{"compound": "beta-Si3N4", "space_group": "P63/m", "system": "Si(i), charge -1, spin 1/2, about Cs symmetry, nucleus: N with 3 Si at 1.73 to 1.75 Å, 2.96 Å from the atom with the most spin, mean of 2 alike", "method": "HSE", "isotropic hyperfine parameter A_iso of ¹⁴N [MHz]": 3.16, "¹⁴N anisotropic hyperfine constant b (A∥ = a + 2b) [MHz]": 1.13, "¹⁴N nuclear quadrupole coupling constant [MHz]": -2.51, "quadrupolar asymmetry parameter η_Q": 0.03, "site spin magnetisation (Voronoi-cell integration) [electrons]": 0.028, "s-orbital spin population in the atom's PAW sphere [electrons]": 0.001}